Computed values

[r²SCAN] orthorhombic RbNb5O13 (Pbcm, No. 57): degree of elongation of the equilibrium particle shape = 1.07, equilibrium morphology flatness = 1.33, dominant facet family's share of the equilibrium crystal shape (ECS) area = 33 %, mean surface energy of the equilibrium morphology = 0.74 J m-2, energy of formation of a 5 nm nanocrystal = -2.787 eV per atom
[r²SCAN] monoclinic NaCa5Nb6O19 (C2, No. 5) (remark: with most of the surface rearranged): degree of elongation of the equilibrium particle shape = 1.01, equilibrium morphology flatness = 2.28, dominant facet family's share of the equilibrium crystal shape (ECS) area = 54 %, mean surface energy of the equilibrium morphology = 0.80 J m-2, energy of formation of a 5 nm nanocrystal = -2.959 eV per atom, ECS sphericity = 0.79
[r²SCAN] monoclinic Cs3KLi2(PO4)2 (P21/m, No. 11): degree of elongation of the equilibrium particle shape = 1.14, equilibrium morphology flatness = 2.35, dominant facet family's share of the equilibrium crystal shape (ECS) area = 57 %, mean surface energy of the equilibrium morphology = 0.23 J m-2, energy of formation of a 5 nm nanocrystal = -2.410 eV per atom, ECS sphericity = 0.75
[r²SCAN] monoclinic Pd5Ge2 (C2/c, No. 15): degree of elongation of the equilibrium particle shape = 1.04, equilibrium morphology flatness = 1.03, dominant facet family's share of the equilibrium crystal shape (ECS) area = 20 %, mean surface energy of the equilibrium morphology = 1.29 J m-2, energy of formation of a 5 nm nanocrystal = -0.275 eV per atom, ECS sphericity = 0.97
[r²SCAN] hexagonal Zr3Al3C5 (P63/mmc, No. 194): degree of elongation of the equilibrium particle shape = 1, equilibrium morphology flatness = 1.12, dominant facet family's share of the equilibrium crystal shape (ECS) area = 54 %, mean surface energy of the equilibrium morphology = 2.10 J m-2, energy of formation of a 5 nm nanocrystal = -0.470 eV per atom
[r²SCAN] monoclinic La5Ni2Si3 (Pm, No. 6): degree of elongation of the equilibrium particle shape = 1.34, equilibrium morphology flatness = 1.08, dominant facet family's share of the equilibrium crystal shape (ECS) area = 19 %, mean surface energy of the equilibrium morphology = 0.88 J m-2, energy of formation of a 5 nm nanocrystal = -0.481 eV per atom, ECS sphericity = 0.92
[r²SCAN] NaLiBa2B12Se2 (C2/m): degree of elongation of the equilibrium particle shape = 1.04, equilibrium morphology flatness = 3.86, dominant facet family's share of the equilibrium crystal shape (ECS) area = 63 %, mean surface energy of the equilibrium morphology = 0.74 J m-2, energy of formation of a 5 nm nanocrystal = -0.541 eV per atom, ECS sphericity = 0.69
[r²SCAN] monoclinic RbKPdTeO5 (C2/m, No. 12): degree of elongation of the equilibrium particle shape = 2.44, equilibrium morphology flatness = 1.29, dominant facet family's share of the equilibrium crystal shape (ECS) area = 28 %, mean surface energy of the equilibrium morphology = 0.47 J m-2, energy of formation of a 5 nm nanocrystal = -1.248 eV per atom, ECS sphericity = 0.82